Calculated properties

1. CdZnSiO$_{4}$ in Imma, no. 74: PBEsol lattice constant a 5.835 Å, lattice parameter b 5.917 Å, cell parameter along the c axis 8.862 Å, mass density 5.859 g/cm^3, average nearest-neighbor distance 1.887 Å
2. Ga2AlSb3 in Imm2, at 3 GPa: LDA calculated minimum vertical band gap 0.426 eV
3. Sn$_{3}$Bi$_{2}$ in Pn$\bar{3}$m, no. 224, at 0.5 GPa: PBEsol lattice constant a 7.174 Å, mass density 6.962 g/cm^3, average nearest-neighbor distance 3.107 Å, shortest Bi nearest-neighbour distance 3.107 Å, distance from bismuth to the furthest atom in its first coordination sphere 3.107 Å, relative volume variation -1.274 %
4. HfZn$_{2}$Ga in P4/mmm, no. 123: PBEsol Debye temperature Θ$_{D}$ from the average sound velocity 360.2 K
5. NbHfSr2O6 in I4/m, No. 87: SevenNet-l3i5 (machine-learned potential) atomic volume 14 Å3/atom
6. Mg4As2O9 in P-3c1, -3.6% biaxial strain in the (0001) plane: PBE+D4 (remark: doubtful: it includes the strain energy of another functional's geometry) strain-induced change in total energy 20.74 meV per atom
7. ordered HfS$_{0.5}$SeTe$_{0.5}$ in P3m1, no. 156, biaxial ε$_{∥}$ = -2.4%, (0001) plane: PBE+D3(BJ) strain along the (0001) plane normal 0.942 %
8. TaNb$_{2}$P$_{3}$ in P$\bar{3}$m1, no. 164: MACE-MPA-0 (machine-learned potential) (remark: without LO-TO splitting) top zone-centre optical mode 343 1/cm